Computed values

We ran DFT-r2SCAN on tetrahedrite Cu₁₂Sb₄S₁₃ and found that its magnetic moment is 0.07 μB per atom.
When Gd(NO₃)(OH)₂ [#4] is calculated with rev-vdW-DF2 (remark: in its own antiferromagnetic order), the magnetic moment is 0.00 μB per atom.
We ran revPBE+D3 on double perovskite Ba₂EuSbO₆ (remark: in its own antiferromagnetic order) and found that its magnetic moment is 0.00 μB per atom.
When Fe₂GeO₄ [#227] is calculated with LAK, the magnetic moment is 1.14 μB per atom.
We ran r²SCAN+D4 on C15 LaRh2 [Fd-3m] and found that its magnetic moment is 0.00 μB per atom.
We ran MS2 on Ni2NbAl [Fm-3m] and found that its magnetic moment is 0.00 μB per atom.
We ran r²SCAN+D3 on Mo₂N [#141] and found that its magnetic moment is 0.00 μB per atom.
When A15 Nb₃Al [#223] is calculated with vdW-DF2, the magnetic moment is 0.00 μB per atom.